DFT results

Compound  Space group  Case  Theory  Density of states within about 0.2 eV of the Fermi level [states/eV per atom]  Spin polarisation near the Fermi level [%]  Largest spin moment on one atom [μB]
Ta3Co2Mo4  P-3m1  on the lattice of Ta3W2Mo4  hybrid DFT (HSE06)  0.683  22.63  2.185